First-principles data

DFT-r2SCAN run on Mo₃CoPtN [P2₁3] finished: minimum molybdenum–nitrogen bond distance d_min = 2.10 Å, minimum cobalt–platinum bond distance d_min = 2.52 Å
r²SCAN+U run on Ba3CaLa2Cu6O13 [Cm] finished: minimum copper–oxygen bond distance d_min = 1.82 Å, minimum calcium–oxygen bond distance d_min = 2.32 Å, minimum lanthanum–oxygen bond distance d_min = 2.46 Å, minimum barium–oxygen bond distance d_min = 2.76 Å
r²SCAN+U+rVV10 run on K₂CdCrCl₆ [P2₁/c] finished: minimum chromium–chlorine bond distance d_min = 2.41 Å, minimum cadmium–chlorine bond distance d_min = 2.50 Å, minimum potassium–chlorine bond distance d_min = 3.10 Å
DFT-r2SCAN run on Ta₂Co₂InSb [I-42d] finished: minimum cobalt–antimony bond distance d_min = 2.52 Å, minimum tantalum–cobalt bond distance d_min = 2.54 Å, minimum cobalt–indium bond distance d_min = 2.60 Å
DFT-r2SCAN run on Ni₉AlSn₂ [P4/mmm] finished: minimum nickel–aluminum bond distance d_min = 2.48 Å, dNN(Ni–Ni) = 2.48 Å, minimum nickel–tin bond distance d_min = 2.58 Å
DFT-r2SCAN run on La₃CoPd [P2₁/c] finished: minimum lanthanum–cobalt bond distance d_min = 2.42 Å, minimum cobalt–palladium bond distance d_min = 2.83 Å
DFT-r2SCAN run on NiCuGa₄ [I4/mcm] finished: minimum nickel–copper bond distance d_min = 2.47 Å, minimum nickel–gallium bond distance d_min = 2.50 Å
DFT-r2SCAN run on Ca₂CuIrO₆ [P-1] finished: minimum copper–oxygen bond distance d_min = 1.90 Å, minimum iridium–oxygen bond distance d_min = 1.92 Å, minimum calcium–oxygen bond distance d_min = 2.30 Å